DFT results

Within DFT (r2SCAN), orthorhombic Co5Ni3 [Cmmm, No. 65] is found to have a density of 9.18 g/cm³, an energy above competing phases of 20 meV/atom, a cohesive energy of 4.70 eV/atom and a states at Fermi level of 0.85 per eV per atom.
rhombohedral CoMn2V3O8 [R-3m, No. 166] was studied in DFT (r2SCAN), where its density equals 4.96 g/cm³, its energy above competing phases equals 33 meV/atom and its cohesive energy equals 5.68 eV/atom.
trigonal Zr2O2Te [P-3m1, No. 164] was studied in DFT (r2SCAN), where its density equals 6.84 g/cm³, its energy above competing phases equals 294 meV/atom, its cohesive energy equals 6.23 eV/atom and its states at Fermi level equals 0.52 per eV per atom.
monoclinic bismuth sesquioxide was studied in r2SCAN+rVV10, where its density equals 8.86 g/cm³ and its cohesive energy equals 3.95 eV/atom. Measurements on it find a density of 9.371 g/cm³ (α (bismite), 298 K, X-ray density) and a cohesive energy of 1735.6 kJ/mol, or 3.5977 eV per atom (298.15 K, enthalpy of atomisation at 298 K).
Within DFT (r2SCAN), trigonal Li18CaMg2Hf6Zr6N24 [P-3m1, No. 164] is found to have a density of 6.07 g/cm³, an energy above competing phases of 6 meV/atom and a cohesive energy of 5.29 eV/atom.
Within r2SCAN+U, orthorhombic lithium iron dioxide (LiFeO2) [Pnma, No. 62] is found to have a density of 4.42 g/cm³ and an energy above competing phases of 25 meV/atom. As measured, LiFeO2 (cubic, Fm-3m) has a density of 4.368 g/cm³ (single crystal).
tetragonal Tl2AlF5 [P4/mmm, No. 123] was studied in DFT (r2SCAN), where its density equals 6.06 g/cm³, its energy above competing phases equals 12 meV/atom and its cohesive energy equals 4.44 eV/atom.
monoclinic Nb32Ge15B [Cm, No. 8] was studied in DFT (PBEsol), where its density equals 8.51 g/cm³, its energy above competing phases equals 21 meV/atom and its states at Fermi level equals 0.40 per eV per atom.
trigonal Ca3CdO4 [P-3m1, No. 164] was studied in r2SCAN+rVV10, where its density equals 4.58 g/cm³, its energy above competing phases equals 9 meV/atom and its cohesive energy equals 5.21 eV/atom.
trigonal MnNi2Pt3 [P-3m1, No. 164] was studied in DFT (r2SCAN), where its density equals 15.14 g/cm³, its energy above competing phases equals 47 meV/atom, its cohesive energy equals 5.24 eV/atom and its states at Fermi level equals 0.52 per eV per atom.
Within DFT (r2SCAN), hexagonal tungsten diboride (WB2) [P-6m2, No. 187] is found to have a density of 12.26 g/cm³, an energy above competing phases of 22 meV/atom, a cohesive energy of 7.12 eV/atom and a states at Fermi level of 0.21 per eV per atom. In experiments on WB2 (phase not stated), the density is 13 g/cm³.
orthorhombic ScNiAl [Imma, No. 74] was studied in DFT (r2SCAN), where its density equals 4.71 g/cm³, its energy above competing phases equals 29 meV/atom, its cohesive energy equals 4.71 eV/atom and its states at Fermi level equals 0.54 per eV per atom.
Within r2SCAN+rVV10, triclinic Sm4(HO2)(SeO4)4(OH)3 [P1, No. 1] is found to have a density of 4.76 g/cm³ and an energy above competing phases of 34 meV/atom.
cubic DyMgCu4 [F-43m, No. 216] was studied in DFT (r2SCAN), where its density equals 8.02 g/cm³, its energy above competing phases equals -34 meV/atom and its states at Fermi level equals 0.41 per eV per atom.
tetragonal MnFeGa2 [P4/mmm, No. 123] was studied in DFT (r2SCAN), where its density equals 7.74 g/cm³, its energy above competing phases equals -2 meV/atom, its cohesive energy equals 3.58 eV/atom and its states at Fermi level equals 0.44 per eV per atom.
Within DFT (r2SCAN), Hf4Zr2Sn3N4 [P3m1] is found to have a density of 10.50 g/cm³, an energy above competing phases of 102 meV/atom and a states at Fermi level of 0.31 per eV per atom.